DFT results

Decohesion at a (111) layer of indium atoms substituting for copper in Cu in Fm-3m (6.03 In per nm² or 1 per 3 primitive cells of the plane, neutral cell, cut between atomic planes 2.06 Å apart) was studied in PBEsol on rescaled r²SCAN geometries (remark: not checked against measurements), where its relaxed work of separation (both faces together) equals 2.10 J/m².
Within r²SCAN+rVV10 on r²SCAN geometries, cleavage on the (001) plane of BaTiO3 in P4mm (tetragonal perovskite structure, with a stepped cut in a cell of 7.94 × 7.94 Å) (remark: not checked against measurements; in r2SCAN the structure is unstable, or nearly so, even before it's strained; may depend on the slab's thickness) is found to have a relaxed work of separation (both faces together, for the lowest structure found in r2SCAN) of 2.62 J/m².
Within r2SCAN meta-GGA, cleavage along the (0001) plane of Ti5Si3 in P63/mcm (Mn5Si3-type structure, cut between atomic planes 1.28 Å apart, with Ti outermost on one side and Ti and Si on the other) (remark: not checked against measurements; r2SCAN probably overstates the clean faces' magnetism) is found to have a relaxed work of separation (both faces together, in the 1×1 cell) of 4.03 J/m², a rigid work of separation (both faces together, unrelaxed) of 4.28 J/m², a peak traction (in rigid separation) of 27.0 GPa, an opening at the peak traction of 0.65 Å and a rigid work of separation per broken bond of 0.56 eV.
Within RPBE on rescaled r²SCAN geometries, cleavage along the (100) plane of VC in Fm-3m (cut between atomic planes 2.07 Å apart, with V and C outermost on both sides) (remark: not checked against measurements) is found to have a relaxed work of separation (both faces together, in the 1×1 cell) of 2.01 J/m², a rigid work of separation (both faces together, unrelaxed) of 2.83 J/m² and a peak traction (in rigid separation, estimated at r2SCAN's peak opening) of 29.0 GPa.
(0001) cleavage through a layer of interstitial H in Ru in P63/mmc (7.9 H per nm² or 1 per 2 primitive cells of the plane, neutral cell, cut between atomic planes 2.13 Å apart) was studied in RPBE on rescaled r²SCAN geometries (remark: not checked against measurements), where its relaxed work of separation (both faces together) equals 3.74 J/m².
Within r²SCAN+rVV10 on r²SCAN geometries, (100) cleavage through a layer of interstitial H in Ir in Fm-3m (27.08 H per nm² or 2 per primitive cell of the plane, neutral cell, cut between atomic planes 1.92 Å apart) (remark: not checked against measurements; the guests by themselves already part the crystal) is found to have a relaxed work of separation (both faces together) of 0.523 J/m².
Within r2SCAN meta-GGA, cleavage through a sheet of interstitial H in the (100) plane of Mo in Im-3m (5.03 H per nm² or 1 per 2 primitive cells of the plane, neutral cell, cut between atomic planes 1.58 Å apart) (remark: not checked against measurements; r2SCAN probably overstates the clean faces' magnetism) is found to have a relaxed work of separation (both faces together) of 5.66 J/m².
Cleavage along the (001) plane of Ti2N in P42/mnm (anti-rutile-type structure, cut between atomic planes 1.51 Å apart, with Ti and N outermost on both sides) was studied in r²SCAN+rVV10 on r²SCAN geometries (remark: not checked against measurements; r2SCAN probably overstates the clean faces' magnetism), where its relaxed work of separation (both faces together, in the 1×1 cell) equals 6.27 J/m², its rigid work of separation (both faces together, unrelaxed) equals 6.79 J/m² and its peak traction (in rigid separation, estimated at r2SCAN's peak opening) equals 48.0 GPa.